H-transfer step from adsorbed CH<sub>3</sub>CH<sub>2</sub>CH<sub>2</sub>CH<sub>2</sub> to the Ru(10-11) surface, CH<sub>3</sub>CH<sub>2</sub>CH<sub>2</sub>CH<sub>2</sub>* → CH<sub>3</sub>CH<sub>2</sub>CHCH<sub>2</sub>* + H*
functional: r2SCAN+rVV10//rev-vdW-DF2
remark: not checked against measurements
reaction energy for separately adsorbed reactants and products: -0.57 eV